Computed values

compound, space group, theory, remark, enthalpy of mixing ΔH_mix from the I-42d end members CuAlS2 and AuAlS2 [meV/atom]
Al2AuCuS4, I-4, WC, doubtful: it includes the strain energy of another functional's geometry, 2.444